| Crystal | Symmetry | Method | Result |
|---|---|---|---|
| Rb3CeBi2S6 | No. 12 | r2SCAN+rVV10 | saturation magnetisation μ_0M_s 0.034 T |
| L12 NbCo3 | - | r2SCAN | Re(ε) at 633 nm 12; imaginary part of the dielectric function at 633 nm 54 |
| Na3PuV2Se6 | No. 12 | r2SCAN | average electron effective mass 13.00 m₀ |
| Fr2NaTlI6 | No. 225 | r2SCAN+SOC | spin-splitting energy ΔE (VB) 0.00 meV; valence-band spin-splitting strength αv 0.00 eV Å; conduction band spin-splitting energy 0.00 meV; spin-splitting coefficient αCB 0.00 eV Å |